{"formula": "Ru(acac)2(CO)2 adsorbed on Ru(10-15) precovered with 5.9 O per nm²", "case": "1.69 nm² cell, acac: acetylacetonate", "xc": "rev-vdW-DF2", "remark": "the layer rearranges into a higher form than its reference, and a lower one may exist; the search may have missed a lower arrangement of the layer", "minimum Ru-Ru bond length between adsorbate and surface [Å]": 2.86, "minimum adsorbate–surface C–Ru distance [Å]": 1.98, "minimum adsorbate–surface O–Ru distance [Å]": 2.16, "longest carbon-carbon bond length in the adsorbate [Å]": 1.51, "longest Ru-O bond length in the adsorbate [Å]": 2.13, "longest C-O bond length in the adsorbate [Å]": 1.35}